MnCo2Ni2 [C2/m]
functional: r2SCAN
remark: doubtful: the cell and its end members may not have kept one structure
enthalpy of mixing ΔH_mix from the I4/m end members MnNi₄ and MnCo₄: 19.88 meV/atom